Simulation summary

Q: What does B3LYP-D4/C-PCM with 12 explicit outer waters give for the monocation [Ru(C6H6O7)(H2O)4]⁺ in water solution (octahedral, doublet, ligand bound by 1 alcohol O and 1 carboxyl O, protonated at carboxyl O ×2; ligand, in any protonation state: citrate)?
A: The mean bond length from Ru to the ligand's alcohol O is 1.947 Å, the mean ruthenium–carboxyl oxygen bond length is 2.063 Å, the average Ru–Ow bond distance is 2.083 Å, the nHB donated to outer-shell waters is 8 and the count of accepted hydrogen bonds from outer-sphere water is 4.